| Crystal | Space group | Theory | Remark | Total magnetic moment per atom [μ_B/atom] |
|---|---|---|---|---|
| GeRuO3 | C2/c | r²SCAN | - | 0.00 |
| LuCuO3 | Pbcm | r2SCAN+U | - | 0.00 |
| Y2C3Sb | Pc | r2SCAN+rVV10 | - | 0.00 |
| Hf5MnSb3 | P6_3/mcm | r²SCAN | - | 0.19 |
| TiSn3Sb5 | P-62m | r2SCAN+rVV10 | - | 0.00 |
| Ba3LaCuAs4 | P2/c | r²SCAN | - | 0.00 |
| Y2Fe2Al | Immm | r²SCAN | - | 0.00 |
| Ni3Pd5Cu4 | P4/mmm | r²SCAN | the magnetic order is undecided | 0.23 |
| CrSbO4 (chromium antimonate) | Pna2_1 | r2SCAN+U | - | 0.00 |
| Fe3B2 | P4/mbm | r²SCAN | - | 1.44 |
| ScRuAs | P-62m | r²SCAN | - | 0.00 |
| Sr3NiO5 | C2/m | r2SCAN+U | the magnetic order is undecided | 0.00 |
| TiTaCr | P4/nmm | r²SCAN | - | 0.00 |
| FeScTaO5 | Cmc21 | r2SCAN+U | - | 0.00 |
| CaAgSF | P4/nmm | r²SCAN | - | 0.00 |
| Y2Mg4C3Se | R-3m | r²SCAN | - | 0.00 |